Computed values

Sc2S3 (R-3c, #167) | PBEsol | theoretical electronic band gap: 1.43 eV [experimental value: Sc2S3 (Fddd): band gap = 2.8 eV]
Na2KPOS3 (Cm, #8) | LDA | theoretical electronic band gap: 2.79 eV
CdAlSbS (R3m) | PET-OMAD-S (machine-learned potential) | B_0: 52 GPa
NiSr2BaO4 (C2/c, #15), at p = 5 GPa | HSE06 | theoretical electronic band gap: 3.13 eV
MgPbSeS (I41md) | PET-MAD-S 1.6 (machine-learned potential) | ΔH_f: -1.04 eV/atom
AgAlSe2 (P-4m2), +1.5% biaxial strain in the (001) plane | WC | theoretical lowest direct bandgap: 0.599 eV [experimental value: unstrained AgAlSe2 (chalcopyrite, I-42d): band gap = 2.55 eV]
W3HfTa (I4mm, #107) | r2SCAN | atomic volume: 17.2 Å³ per atom
InAl3P2Bi2 (Amm2, #38) | r2SCAN | density: 5.178 g/cc | ⟨d_NN⟩: 2.524 Å | cell parameter a: 4.252 Å | unit-cell parameter b: 8.419 Å | c lattice constant: 12.11 Å | average distance from Al to its 4 nearest neighbors: 2.579 Å
Pb3STe2 (I4/mmm) | GW (G0W0@r²SCAN) | theoretical electronic band gap: 0.72 eV
Li7Co (I4/mmm, #139) | MACE-MPA-0 (machine-learned potential) (remark: without LO-TO splitting) | maximum zone-center phonon frequency (no LO-TO splitting): 371 1/cm
Cd3HgS2Te2 (P3m1, #156) | optB88-vdW | ΔH_f: -0.45 eV/atom
MgMoN2 (P63/mmc), +2% uniaxial strain along [0001], other dimensions held | AM05 (remark: without LO-TO splitting) | maximum zone-center phonon frequency (no LO-TO splitting): 764 1/cm